First-principles data

| Formula | System | Functional | Remark | Result |
|---|---|---|---|---|
| gaseous TiCp(OH)2 | name: (cyclopentadienyl)dihydroxotitanium | B2GP-PLYP-D3(BJ)//ωB97X-D3(BJ) | not checked against measurements | vertical ionization energy 6.69 eV; adiabatic ionization energy 6.58 eV |
| gaseous YO | name: yttrium monoxide | ωB97M-V//ωB97X-D3(BJ) | not checked against measurements | vertical ionization energy 6.05 eV; adiabatic ionization energy 5.99 eV; vertical electron affinity 1.28 eV; adiabatic electron affinity 1.32 eV; anion vertical detachment energy 1.35 eV |
| gaseous SbH2Cl | name: chlorodihydridoantimony | ωB97M-V//ωB97X-D3(BJ) | not checked against measurements | vertical ionization energy 9.96 eV; adiabatic ionization energy (the cation is rearranged) 9.10 eV; vertical electron affinity 0.04 eV; adiabatic electron affinity 0.95 eV; anion vertical detachment energy 1.99 eV |
| gaseous RhBr3 | name: rhodium tribromide | CCSD(T)//ωB97X-D3(BJ) | not checked against measurements; a ground state's spin is unsure | vertical ionization energy 9.39 eV; adiabatic electron affinity 4.04 eV |
| gaseous Ru(dmae)2 | name: bis(2-dimethylaminoethoxo)ruthenium | PBE0-D3(BJ)//ωB97X-D3(BJ) | not checked against measurements; a ground state's spin is unsure | vertical ionization energy 5.82 eV; adiabatic ionization energy 5.74 eV; adiabatic electron affinity 0.16 eV |
| gaseous Si(OH)(OtBu)2 | name: bis(tert-butoxo)(hydroxo)silicon | r2SCAN-D4//ωB97X-D3(BJ) | not checked against measurements | vertical ionization energy 7.18 eV; adiabatic ionization energy 5.81 eV; vertical electron affinity 0.23 eV; adiabatic electron affinity 1.11 eV; anion vertical detachment energy 1.95 eV |
| gaseous SnEt2Cl | name: chlorodiethyltin | ωB97M-V//ωB97X-D3(BJ) | not checked against measurements | vertical ionization energy 7.69 eV; adiabatic ionization energy 6.76 eV; vertical electron affinity 1.63 eV; adiabatic electron affinity 2.30 eV; anion vertical detachment energy 2.70 eV |
| gaseous IrF(CO)3 | name: tricarbonylfluoroiridium | PBE0-D3(BJ)//ωB97X-D3(BJ) | not checked against measurements | vertical ionization energy 9.25 eV; adiabatic ionization energy 9.12 eV; vertical electron affinity 1.34 eV; adiabatic electron affinity 1.57 eV; anion vertical detachment energy 1.70 eV |
| gaseous InCl(OH2) | name: aquachloroindium | PBE0-D3(BJ)//ωB97X-D3(BJ) | not checked against measurements | vertical ionization energy 9.04 eV; adiabatic ionization energy 8.51 eV; vertical electron affinity 0.17 eV; adiabatic electron affinity (the anion is in loosely held pieces) 0.58 eV; anion vertical detachment energy (the anion is in loosely held pieces) 1.00 eV |
| gaseous SiBr | name: bromosilylidyne radical | ωB97M-V//ωB97X-D3(BJ) | not checked against measurements | vertical ionization energy 7.23 eV; vertical electron affinity 1.06 eV; adiabatic electron affinity 1.24 eV; anion vertical detachment energy 1.39 eV |
| gaseous NEtMe2 | name: ethyldimethylamine | B2GP-PLYP-D3(BJ)//ωB97X-D3(BJ) | - | vertical ionization energy 8.33 eV; adiabatic ionization energy 7.57 eV |
| gaseous C2F3I | name: trifluoroiodoethylene | ωB97M-V//ωB97X-D3(BJ) | - | vertical ionization energy 9.47 eV; adiabatic ionization energy 9.19 eV |
| gaseous WCl5(OiPr) | name: pentachloro(isopropoxo)tungsten | B2GP-PLYP-D3(BJ)//ωB97X-D3(BJ) | not checked against measurements | vertical ionization energy 10.41 eV; vertical electron affinity 3.23 eV; adiabatic electron affinity 3.50 eV; anion vertical detachment energy 3.61 eV |
| gaseous nBuOH | name: 1-butanol | CCSD(T)//ωB97X-D3(BJ) | - | vertical ionization energy 10.63 eV |
| gaseous FeF(CO)2 | name: dicarbonylfluoroiron | PBE0-D3(BJ)//ωB97X-D3(BJ) | not checked against measurements; a ground state's spin is unsure | vertical ionization energy 8.25 eV; adiabatic ionization energy 7.72 eV; vertical electron affinity 1.48 eV; adiabatic electron affinity 1.87 eV |
| gaseous SnCl3Br | name: bromotrichlorotin | r2SCAN-D4//ωB97X-D3(BJ) | not checked against measurements | vertical ionization energy 10.84 eV; adiabatic ionization energy 10.62 eV; vertical electron affinity 1.47 eV; adiabatic electron affinity 2.66 eV; anion vertical detachment energy 3.63 eV |
| gaseous Co(C2H4) | name: (ethylene)cobalt | ωB97M-V//ωB97X-D3(BJ) | not checked against measurements; the double hybrid and the other functionals disagree; a ground state's spin is unsure; spin-contaminated | vertical ionization energy 6.04 eV |
| gaseous TaCl3(OtBu) | name: (tert-butoxo)trichlorotantalum | ωB97M-V//ωB97X-D3(BJ) | not checked against measurements | vertical ionization energy 7.15 eV; adiabatic ionization energy 6.26 eV; vertical electron affinity 0.81 eV |
| gaseous Al(SiH3)Cl2 | name: dichloro(silyl)aluminium | ωB97M-V//ωB97X-D3(BJ) | not checked against measurements | vertical ionization energy 10.45 eV; adiabatic ionization energy 9.53 eV; vertical electron affinity 0.19 eV; adiabatic electron affinity 1.12 eV; anion vertical detachment energy 2.06 eV |
| gaseous WO(NMe2)2 | name: bis(dimethylamido)oxotungsten | B2GP-PLYP-D3(BJ)//ωB97X-D3(BJ) | not checked against measurements | vertical ionization energy 6.32 eV; adiabatic ionization energy 6.29 eV; adiabatic electron affinity 0.17 eV; anion vertical detachment energy 1.05 eV |
| gaseous AlEt2Cl | name: chlorodiethylaluminium | r2SCAN-D4//ωB97X-D3(BJ) | this method's mean absolute error is over its lab check's limit | vertical ionization energy 8.89 eV |
| gaseous Ni(CO)3(NMe3) | name: tricarbonyl(trimethylamine)nickel | PBE0-D3(BJ)//ωB97X-D3(BJ) | not checked against measurements; the double hybrid and the other functionals disagree | vertical ionization energy 7.29 eV; adiabatic ionization energy 6.82 eV |
| gaseous SiFBrI2 | name: bromofluorodiiodosilane | r2SCAN-D4//ωB97X-D3(BJ) | this method's mean absolute error is over its lab check's limit | vertical ionization energy 9.36 eV |
| gaseous HfCl2(OtBu) | name: (tert-butoxo)dichlorohafnium | PBE0-D3(BJ)//ωB97X-D3(BJ) | not checked against measurements | vertical ionization energy 7.24 eV; adiabatic ionization energy 6.90 eV; vertical electron affinity 0.79 eV; adiabatic electron affinity 0.81 eV; anion vertical detachment energy 0.93 eV |
| gaseous InMe(OMe) | name: methoxo(methyl)indium | PBE0-D3(BJ)//ωB97X-D3(BJ) | not checked against measurements | vertical ionization energy 7.51 eV; adiabatic ionization energy 6.59 eV; vertical electron affinity 1.26 eV; adiabatic electron affinity 1.63 eV; anion vertical detachment energy 1.92 eV |
| gaseous GaBrI | name: bromoiodogallium | PBE0-D3(BJ)//ωB97X-D3(BJ) | not checked against measurements | vertical ionization energy 8.52 eV; adiabatic ionization energy 7.63 eV; adiabatic electron affinity 3.05 eV |
| gaseous FeBr2(CO)2 | name: dibromodicarbonyliron | r2SCAN-D4//ωB97X-D3(BJ) | not checked against measurements | vertical ionization energy 8.74 eV; vertical electron affinity 2.24 eV; adiabatic electron affinity 3.11 eV; anion vertical detachment energy 3.24 eV |
| gaseous SnH2(OH)2 | name: dihydridodihydroxotin | r2SCAN-D4//ωB97X-D3(BJ) | not checked against measurements | vertical ionization energy 10.41 eV; adiabatic ionization energy 9.80 eV; adiabatic electron affinity 0.36 eV; anion vertical detachment energy 1.69 eV |
| gaseous MoH | name: molybdenum monohydride | r2SCAN-D4//ωB97X-D3(BJ) | not checked against measurements | vertical ionization energy 7.92 eV; adiabatic ionization energy 7.92 eV; vertical electron affinity 0.35 eV |
| gaseous SbClBr2 | name: dibromochloroantimony | r2SCAN-D4//ωB97X-D3(BJ) | not checked against measurements | vertical ionization energy 9.88 eV; adiabatic ionization energy 9.80 eV; vertical electron affinity 0.65 eV; adiabatic electron affinity 2.07 eV; anion vertical detachment energy 3.51 eV |
| gaseous (SiH2O)3 | name: cyclotrisiloxane | ωB97M-V//ωB97X-D3(BJ) | - | vertical ionization energy 10.79 eV; adiabatic ionization energy 10.47 eV |
| gaseous SeF | name: selenium monofluoride | r2SCAN-D4//ωB97X-D3(BJ) | not checked against measurements | vertical ionization energy 9.81 eV; adiabatic ionization energy 9.74 eV; vertical electron affinity 2.03 eV; anion vertical detachment energy 2.27 eV |